Calculated properties

compound & system & theory & remark & result \\
\hline
vacuum-separated ZrO$_2$ (110) slab containing 10 cation layers and constructed from the monoclinic structure (space group P21/c) & before adsorption & r²SCAN+rVV10 & this method missed its lab check & percent change in the distance between cation planes 1 and 2 with respect to the bulk (counting inward from each surface and averaging the two) -16.3 %; percent change in the distance between cation planes 2 and 3 with respect to the bulk (counting inward from each surface and averaging the two) 7.2 %; percent change in the distance between cation planes 3 and 4 with respect to the bulk (counting inward from each surface and averaging the two) -4.7 %; percent change in the distance between cation planes 4 and 5 with respect to the bulk (counting inward from each surface and averaging the two) 2.0 %; percent change in the distance between cation planes 5 and 6 with respect to the bulk (counting inward from each surface and averaging the two) -2.0 % \\
slab model of the antipolar orthorhombic Pbca Hf$_{0.5}$Zr$_{0.5}$O$_2$ (010) surface (free-standing, 6 cation layers) & indexed with a = 10.0 Å, b = 5.2 Å, c = 5.1 Å, alternating Hf/Zr layers, no adsorbates & r²SCAN+rVV10 & this method missed its lab check & interlayer relaxation between cation layers 1 and 2 relative to the bulk (numbered from the surface with the higher vacuum level) -3.9 %; interlayer relaxation between cation layers 2 and 3 relative to the bulk (numbered from the surface with the higher vacuum level) 0.5 %; interlayer relaxation between cation layers 3 and 4 relative to the bulk (numbered from the surface with the higher vacuum level) -0.1 %; interlayer relaxation between cation layers 4 and 5 relative to the bulk (numbered from the surface with the higher vacuum level) 0.7 %; interlayer relaxation between cation layers 5 and 6 relative to the bulk (numbered from the surface with the higher vacuum level) -2.5 % \\
free-standing HfO$_2$ slab (parent phase: tetragonal P42/nmc, orientation: (001), cation layers: 6) & Miller indices referred to a 3.6 × 3.6 × 5.2 Å cell, under +1.5% biaxial strain, clean surfaces & r²SCAN+rVV10 & this method missed its lab check; it may have no barrier to the lower form; only metastable & percent change in the distance between cation planes 1 and 2 with respect to the bulk (counting inward from each surface and averaging the two) 6.6 %; percent change in the distance between cation planes 2 and 3 with respect to the bulk (counting inward from each surface and averaging the two) 0.0 %; percent change in the distance between cation planes 3 and 4 with respect to the bulk (counting inward from each surface and averaging the two) 1.4 % \\